(001)-oriented polar orthorhombic Hf<sub>0.5</sub>Zr<sub>0.5</sub>O<sub>2</sub> (space group Pca2_1) between short-circuited titanium-terminated TiN(111) electrodes, 8 cation planes thick, ordered alloy, rock-salt TiN strained to fit the film, abrupt single-domain model, polarization counted from cubic fluorite, with 1/2 O removed and 1/2 F added for each outermost cation at its top interface, polarized away from the top interface, at the interface that the polarization points toward; r2SCAN+rVV10 (remark: not checked against measurements; the film became distorted at an interface; the film reconstructed here); areal density of contacts from the film's Zr to the electrode's Ti 12.6 per nm²; shortest length of contacts from the film's Zr to the electrode's Ti 2.86 Å; mean length of contacts from the film's Zr to the electrode's Ti 3.31 Å
(001)-oriented polar orthorhombic ZrO<sub>2</sub> (space group Pca2_1) between short-circuited titanium-terminated TiN(111) electrodes, 8 cation planes thick, rock-salt TiN strained to fit the film, abrupt single-domain model, polarization counted from cubic fluorite, with 1/2 O added and 1/2 H added for each outermost cation at its top interface, polarized toward the top interface, at the interface that the polarization points toward; r2SCAN+rVV10 (remark: not checked against measurements; the film reconstructed here); areal density of contacts from the film's Zr to the electrode's Ti 22.5 per nm²; shortest length of contacts from the film's Zr to the electrode's Ti 2.96 Å; mean length of contacts from the film's Zr to the electrode's Ti 3.31 Å